Simulation summary

r²SCAN predicts that Ba2Pt3ZnSi4 (P-4m2) has a Bader partial charge averaged over Ba sites of 1.25 e, a Bader partial charge averaged over Pt sites of -1.41 e, a Bader partial charge averaged over Zn sites of 0.17 e and a Bader partial charge averaged over Si sites of 0.39 e. r²SCAN gives Zr5Co2Ge (I4/mcm) a Bader partial charge averaged over Zr sites of 1.12 e, a Bader partial charge averaged over Co sites of -1.76 e and a Bader partial charge averaged over Ge sites of -2.07 e. r²SCAN+rVV10 gives KNaNpSe3 (P2_1/m) a Bader partial charge averaged over K sites of 0.79 e, a Bader partial charge averaged over Na sites of 0.86 e, a Bader partial charge averaged over Np sites of 1.91 e and a Bader partial charge averaged over Se sites of -1.19 e. r²SCAN predicts that SrPdAu (C2/m) has a Bader partial charge averaged over Sr sites of 1.42 e, a Bader partial charge averaged over Pd sites of -0.64 e and a Bader partial charge averaged over Au sites of -0.77 e. r²SCAN predicts that Ru2Ir3Zn (P4/mmm) has a Bader partial charge averaged over Ru sites of 0.31 e, a Bader partial charge averaged over Ir sites of -0.37 e and a Bader partial charge averaged over Zn sites of 0.51 e. r²SCAN predicts that WPt6Ga (P4/mmm) has a Bader partial charge averaged over W sites of 1.42 e, a Bader partial charge averaged over Pt sites of -0.39 e and a Bader partial charge averaged over Ga sites of 0.91 e. r²SCAN gives MoPt3Si4 (Pnma) a Bader partial charge averaged over Mo sites of 0.37 e, a Bader partial charge averaged over Pt sites of -1.21 e and a Bader partial charge averaged over Si sites of 0.81 e. r²SCAN predicts that LuAu3Al7 (R-3c) has a Bader partial charge averaged over Lu sites of 1.70 e, a Bader partial charge averaged over Au sites of -3.80 e and a Bader partial charge averaged over Al sites of 1.38 e.